amorphous Al2O3 with 7.2 OH per nm², surface Al atom (bonded to 5 O, and to O of the adsorbate; 1.9 Å below the adsorbate-free surface's top heavy atom) beside intact adsorbed EtCOOH, coverage 0.90 per nm² / r2SCAN ΔSCF on r2SCAN+rVV10 geometries (remark: one small patch, and a learned potential made the glass; the surface is metastable, as it has a lower form; its calibration, in a metal, may not carry over) / core-level Al 2p3/2 binding energy (from the vacuum level of the adsorbate-free surface, calibrated to one measured line): 79.88 eV